hafnium zirconium tin nitride (HfZr2Sn2N2) [R-3m, rhombohedral] | DFT-r2SCAN | E_form -1.19 eV per atom
barium scandium selenide (BaSc2Se4) [Pnma, orthorhombic] | DFT-r2SCAN | net spin moment 0.00 μ_B/atom
LiBiO2(OH)2 [P21/c, monoclinic] | DFT-HSE06 | calculated energy gap 2.25 eV
RhPdCu2ZnAl3 [R3m, rhombohedral] | DFT-r2SCAN | net spin moment 0.00 μ_B/atom
barium indium oxide (BaIn2O4) [Pnma, orthorhombic] | DFT-r2SCAN | net spin moment 0.00 μ_B/atom
tin silicide (SnSi9) [I-4, tetragonal] | DFT-r2SCAN | modulus of rigidity 62 GPa | Young's modulus 152 GPa
intermetallic BaMgPt [P4/nmm, tetragonal] | DFT-r2SCAN | average volume per atom 27.2 Å³ per atom
rock salt MnN [Fm-3m, cubic] | OFR2 | maximum on-site magnetic moment 2.94 μB | magnetic polarization J 0.00 T | Fermi-level spin polarization magnitude 0.00 % | min(E_non-FM) − EFM -96 meV per magnetic atom [experiment: MnN (θ, tetragonally distorted rocksalt, I4/mmm): ordered moment = 3.3 μB (for Mn, 298 K, neutron powder diffraction)]
intermetallic NiAu8 [I4/mmm, tetragonal] | revTPSS | E_form 0.04 eV per atom
intermetallic LiSc3Rh8Ga4 [Pm-3m, cubic] | DFT-r2SCAN | crystallographic density Dx 9.04 g/cm³ | decomposition energy (negative if stable) -9 meV/atom | cohesive energy of the solid 5.22 eV per atom | total density of states (TDOS) at EF 0.25 per eV per atom
vanadium osmium boride (V15OsB16) [Pm, monoclinic] | DFT-r2SCAN | average volume per atom 9.0 Å³ per atom
half-Heusler TiCoSb [F-43m, cubic] | r²SCAN+rVV10 | crystallographic density Dx 7.64 g/cm³ | decomposition energy (negative if stable) -284 meV/atom | cohesive energy of the solid 4.90 eV per atom
thallium copper oxide (TlCu3O4) [P4/mmm, tetragonal] | r²SCAN+U+rVV10 | average volume per atom 13.4 Å³ per atom
Zr4TaMoC2N2 [Pmma, orthorhombic], (001) surface plane | DFT-r2SCAN | specific surface energy 1.32 J m-2
NbFeSb [Pnma] | DFT-r2SCAN | net spin moment 0.00 μ_B/atom
potassium gallium chloride (KGa3Cl8) [P2/c, monoclinic] | r²SCAN+rVV10 | E_form -1.51 eV per atom